DFT results

crystal & system & theory & remark & shortest adsorbate–surface N–Ta distance [Å] \\
\hline
benzotriazole adsorbed on bare θ-TaN(0001), ending in Ta & coverage 1.12 per nm², intact & rev-vdW-DF2 & the surface is metastable, as it has a lower form & 2.10 \\